First-principles data

## triclinic F8 Hg2 Rb1 Zn1 (P-1)
r²SCAN results
atomic volume: 16.2 Å³ per atom

## monoclinic C18H16ClNO (P21)
r2SCAN+rVV10 results
atomic volume: 9.6 Å³ per atom